amorphous InGaZnO4 with 6.9 OH groups/nm², surface O atom (bonded to Ga, and to Si of the adsorbate; 0.6 Å below the adsorbate-free surface's top heavy atom) beside the adsorbed product of the step O-H* + Si(OEt)4 → O-Si(OEt)3* + EtOH, coverage 0.86 × 10¹⁴ cm⁻²; PBEsol ΔSCF on r2SCAN+rVV10 geometries (remark: its lab check passed, but had no case like this; one small patch, and a learned potential made the glass; the surface is metastable, as it has a lower form; the product may have lower forms); O 1s binding energy (referenced to the vacuum level of the adsorbate-free surface, calibrated to one measured line): 535.87 eV; O 1s CLS relative to the substrate component: 1.23 eV
β-Si3N4(0001) covered with NH2 (6.0 nm⁻²) and NH (6.0 nm⁻²), band of the antisymmetric C-H stretch of CH3 bonded to N (the higher in wavenumber of 2 such; 3 modes per cell) at the reacting site after the step N-H* + SiMe2(NMe2)2 → N-SiMe(NMe2)2* + CH4, simulation cell of 1.5 nm²; rev-vdW-DF2 (remark: such values missed their lab check in r2SCAN+rVV10; the product may have lower forms); mean harmonic wavenumber weighted by IR intensity: 3010 cm⁻¹
an isolated pair of neutral Sc and Kr atoms, lowest electronic state found, relative to the separate atoms; scalar-relativistic LDA (remark: not checked against measurements); E_int at R = 0.25 Å: 8150.0 eV; E_int at R = 0.3 Å: 5327.7 eV; E_int at R = 0.35 Å: 3696.5 eV; E_int at R = 0.4 Å: 2600.6 eV; E_int at R = 0.45 Å: 1827.8 eV; E_int at R = 0.5 Å: 1323.8 eV
gaseous NiCl2(AsH3); ωB97M-V//PBE0-D3(BJ); electronic ground-state spin multiplicity: 3
decomposition of surface-bound C2H5 to surface-bound CH3CH and hydrogen adatom on Ni(111); harmonic transition-state theory on optB88-vdW//rev-vdW-DF2 (remark: the same calculation in rev-vdW-DF2 missed its lab check on barriers); log10(kf/s⁻¹) at 200 °C: 9.2; log10(kf/s⁻¹) at 300 °C: 9.9; log10(kf/s⁻¹) at 400 °C: 10.4; log10 kb (s⁻¹ per site, unit coverages) at 300 °C: 7.2
aqueous cleavage of the Si-O bond of SiH(OH)2-OSiH3 (a cluster model of hydrogen silsesquioxane) by water (helped by H3PO4), explicit solvation by 3 further H2O, 1 mol dm⁻³ etchant, by an associative mechanism; PBE0-D3(BJ)/SMD//B3LYP-D4 (remark: this method missed its lab check; the change with temperature is unreliable); log10(k_Eyring/s⁻¹) per bond at 80 °C with 1 mol/L etchant: 0.0; log10(k_Eyring/s⁻¹) per bond at 160 °C with 1 mol/L etchant: 0.3
hydroxylated monoclinic ZrO2(-111), with 4.5 bridging OH per nm², reaction [C6H6N]* + Ru(tmm)(CO)3 → [C6H6N]Ru(tmm)(CO)2* + CO (Ru(tmm)(CO)3 = tricarbonyl(trimethylenemethane)ruthenium) at a full inhibitor layer of aniline (bound by aniline + OH* → C6H6N* + H2O; 2.3 per nm²), less one molecule per cell,, 1.33 nm² cell; optB88-vdW//r2SCAN+rVV10 (remark: not checked against measurements; an unconfirmed saddle); transition-state energy referenced to the reactants at infinite separation: 0.85 eV; surface reaction barrier starting from the adsorbed state: 1.95 eV
monoclinic HfO2 (P21/c), in-plane lattice fixed to the polar phase's (101) plane at 0% biaxial strain, most stable orientation of this phase; r2SCAN+rVV10 (remark: the monoclinic phase is strongly distorted); mean Bader charge on Hf atoms: 2.74 e; mean Bader charge on O atoms: -1.37 e
bare α-Al2O3(0001), I atom (bonded to Si, and to Al of the surface) of intact adsorbed SiH2I2, coverage 0.73 per nm²; HSE06 ΔSCF on r2SCAN+rVV10 geometries (remark: its lab check passed, but had no case like this; at best metastable, as a reacted form is lower); I 3d5/2 binding energy (referenced to the vacuum level of the adsorbate-free surface, calibrated to one measured line): 625.61 eV
unimolecular gas-phase decomposition of AsH(SiH3) to AsH + SiH3; ωB97M-V//ωB97X-D3(BJ) (remark: not checked against measurements); D_0: 2.62 eV
electron-impact fragmentation of Ru(C4H6)(CO) gas into the anion Ru(C4H6)⁻ and the cation CO⁺, ligand: butadiene; B2GP-PLYP-D3(BJ)//ωB97X-D3(BJ) (remark: not checked against measurements); thermodynamic threshold energy at 0 K: 16.13 eV
bare Si(100), with buckled dimers (p(2×2)), Si atom (in F3Si; bonded to 3 F, and to Si of the surface) of reacted SiF4 (split into F3Si (on Si) and F (on Si)), coverage 0.85 per nm²; HSE06 ΔSCF on r2SCAN+rVV10 geometries (remark: not checked against measurements; other products may be lower); Si 2p3/2 binding energy shift relative to Si bonded to 4 F in gas-phase SiF4: -3.97 eV
OH* adlayer on Si-terminated ZrSi2(021) (cell axes c < a < b), A = 0.92 nm²; rev-vdW-DF2 (remark: not checked against measurements; the surface itself rearranges; at best metastable in rev-vdW-DF2); mean reaction energy per adsorbate for forming the adlayer from H2O(g) and H2(g), at 13.1 nm⁻²: -1.20 eV
beta-Ga2O3 (C2/m), Fe on Ga's site, charge 0, spin 5/2, on the Ga site with 6 O at a mean 2.00 Å, about Cs symmetry, nucleus: Ga with 6 O at 1.94 to 2.07 Å, 3.05 Å from the atom with the most spin, mean of 2 alike; PBEsol on HSE06 geometries (remark: the isotropic part lacks core polarization); Fermi contact term for ⁶⁹Ga: 7.08 MHz; Ga-69 dipolar hyperfine constant A_dip (A∥ = A_iso + 2A_dip): 0.76 MHz
Au(100) + 17.8 Br/nm² (adsorbed on the bare surface), reaction HBr(g) → Br(surface) + 1/2 H2(g), cell area 1.34 nm²; rev-vdW-DF2//r2SCAN+rVV10 (remark: r2SCAN+rVV10 missed its lab check; a rebuilt layer, which a real surface needn't reach); mean energy of reaction for building up this coverage from zero: -0.16 eV
electron-impact ion-pair formation from gas-phase MoO2F2 giving MoOF2⁺ and O⁻; ωB97M-V//ωB97X-D3(BJ) (remark: not checked against measurements; unsure, as CCSD(T) disagrees); thermodynamic threshold energy at 0 K: 14.21 eV
clean (0001) facet of Ru, reaction [CH3O3S]* + Ru(EtCp)2 → EtCp* + [CH3O3S]Ru(EtCp)* (Ru(EtCp)2 = bis(ethylcyclopentadienyl)ruthenium) at a full inhibitor layer of methanesulfonic acid (bound by MeSO3H → CH3SO3* + ½ H2; 5.7 per nm²), less one molecule per cell,, surface cell area 1.57 nm², p = 10 Pa; transition-state theory on rev-vdW-DF2//r2SCAN+rVV10 (remark: not checked against measurements; from a constrained structure, not a true saddle; the final products' energy is unknown; with estimated vibrations); log₁₀ of the net reaction rate per surface site (s⁻¹) at 150 °C, side reactions ignored: -79.6; log₁₀ of the net reaction rate per surface site (s⁻¹) at 250 °C, side reactions ignored: -64.7; log₁₀ of the net reaction rate per surface site (s⁻¹) at 350 °C, side reactions ignored: -54.5
regular As-As bond with added H near the interface of Al2O3 on As-terminated In0.5Ga0.5As(001), depth 1.2 Å in the In0.5Ga0.5As, upper As-terminated (001) face against Al2O3, interface 1; HSE06 (remark: one site in one model); total spin magnetic moment (q = +2): 1 μ_B; length of the shortest bond formed by the H atom, with As, charge state +2: 1.513 Å; partial charge of the hydrogen atom from intrinsic atomic orbitals, charge state +2: 0.00 e; peak single-atom spin from Hirshfeld population analysis, on As, in the +2 charge state: 0.66 μ_B
gas-phase reaction HfCpCl3 + Si(OCH3)(OSiH3)3 → Hf(OSi(OSiH3)3)Cl3 + cyclo[CH(CH3)CHCHCHCH], second reactant: a molecular model of a methoxy group; surface modeled: silica; PW6B95-D3(BJ)//ωB97X-D3(BJ) (remark: not checked against measurements); reaction enthalpy ΔHr (298 K): -41.4 kJ/mol
Sc-doped β-Ga2O3 (C2/m, 4.17% of Ga sites substituted, 1.6×10²¹ cm⁻³), periodically repeated neutral dopants, site with 6 O neighbors and point symmetry m, r2SCAN lattice constants of the pristine host, no SOC; HSE06 on r2SCAN geometries (remark: not checked against measurements); VBM shift upon doping, with host-core alignment: -0.015 eV; spectral weight retained by the valence band edge: 99 %; fraction of the valence band edge state on scandium: 0.1 %; CBM shift upon doping, with host-core alignment: 0.140 eV; spectral weight retained by the conduction band edge: 97 %; Sc contribution to the conduction band minimum: 0.7 %
gaseous BCl2(NH3), name: amminedichloroboron; ωB97M-V//ωB97X-D3(BJ) (remark: not checked against measurements); vertical ionization potential: 6.67 eV; ionization energy (adiabatic): 5.44 eV; adiabatic electron affinity (anion is a weakly bound complex of fragments): 0.59 eV; VDE (fragmented anion, loosely held together): 2.46 eV
bare AlN(10-10), surface Al atom (bonded to 3 N, and to O of the adsorbate; level with the adsorbate-free surface's top heavy atom) beside intact adsorbed HCOOH, coverage 1.08 per nm²; r2SCAN ΔSCF on r2SCAN+rVV10 geometries (remark: its lab check passed, but had no case like this; its calibration, in a metal, may not carry over; at best metastable, as a reacted form is lower); Al 2p3/2 binding energy (referenced to the vacuum level of the adsorbate-free surface, calibrated to one measured line): 78.08 eV
the aqueous equilibrium [WF6(OH)]⁻ ⇌ [WOF6]²⁻ + H⁺; ωB97M-V/C-PCM//B3LYP-D4 with no outer waters and a literature proton hydration energy (remark: the same calculation in ωB97M-V/SMD missed its lab check); acid dissociation constant (pKa) at 25 °C: -8.5
SiMe3(NMe2) adsorbed on α-cristobalite SiO2(101) with 4.9 Si-CH3 per nm², molecularly adsorbed at 0.61 per nm²; RPA+rSE@PBEsol//r2SCAN+rVV10 (remark: not checked against measurements); ΔE_ads (negative means binding): -0.40 eV
TaN (P-6m2); PBEsol on rescaled r2SCAN geometries (remark: not checked against measurements); bulk ballistic G/A along [2-1-10] (T = 300 K): 0.0464 ×10¹⁵ S/m²
amorphous indium gallium zinc oxide with an atomic ratio of In:Ga:Zn = 4:1:1, In atom (bonded to 4 O at 2.04 to 2.13 Å), quenched structure 1, no defects; LAK on r2SCAN geometries (remark: such values missed their lab check, which had only other elements; a learned potential made the glass); ¹¹⁵In quadrupole coupling C_Q (eQV_zz/h): -253 MHz
reaction Ti(N(CH3)2)2Cl2* + SiH3* → Ti(N(CH3)2)2Cl* + SiH3Cl* on Si-terminated C54-TiSi2(111); harmonic transition-state theory on RPBE//rev-vdW-DF2 (remark: a pose with a barely broken bond is lower); log10 kb (s⁻¹ per site, unit coverages) at 300 °C: 3.1
gas-phase reaction NbCl5(PH3) → NbCl5 + PH3; a collision-limit estimate on ωB97M-V//PBE0-D3(BJ) (remark: not checked against measurements); upper limit of log10 k∞ (k∞ in s⁻¹) at 200 °C: 11.7; upper limit of log10 k∞ (k∞ in s⁻¹) at 300 °C: 12.8
pristine RuAl(110), Si atom (bonded to 2 N and 2 C) of intact adsorbed SiMe2(NMe2)2, coverage 1.00 × 10¹⁴ cm⁻²; PBEsol ΔSCF on r2SCAN+rVV10 geometries (remark: not checked against measurements; the hole is probably overscreened in this small cell); core-level Si 2p3/2 binding-energy shift (relative to Si bonded to 2 N and 2 C in gaseous SiMe2(NMe2)2, after adding the adsorbate-free surface's work function): 0.67 eV
Al(C2H5)3Br + ScBr2 → Al(C2H5)2Br + Sc(C2H5)Br2 reaction with all species adsorbed on Al/Sc-terminated Al3Sc(111); harmonic transition-state theory on RPBE//rev-vdW-DF2 (remark: the saddle is only one stage's, and another may be higher; DFT didn't follow the whole path); log10 of the forward rate constant in s⁻¹ at 200 °C, per site at unit coverages: 7.8; log10 of the forward rate constant in s⁻¹ at 300 °C, per site at unit coverages: 8.5; log10 of the forward rate constant in s⁻¹ at 400 °C, per site at unit coverages: 9.0; log10 kb (s⁻¹ per site, unit coverages) at 300 °C: 4.5
stack of two identically oriented WSe2 monolayers gliding from the AbA BcB to the AbA CaC arrangement, biaxial strain of +4%, stacking sequence read from the bottom up, capital letters denote anions; r2SCAN+rVV10 (remark: not checked against measurements); lattice constant (fixed at the monolayer value under this strain): 3.435 Å; change in the electrostatic potential jump, upper minus lower vacuum: 121.6 mV; switchable P_2D (half the absolute change in vertical dipole per area): 0.538 pC/m; interlayer E_bind: 20.36 meV Å⁻²; barrier to relative in-plane translation of the layers: 17.11 meV per unit cell; areal sliding energy barrier: 1.674 meV Å⁻²
interstitial H in amorphous In-Ga oxide (In:Ga = 3:1), 180-atom sample no. 7; r²SCAN (remark: a learned potential made the glass; not checked against measurements; the RPA puts such levels lower in energy; the trap may ionise in a larger cell); energy separation EC − ET for the +1/-1 transition between the lowest-energy sites of the two charge states: -0.95 eV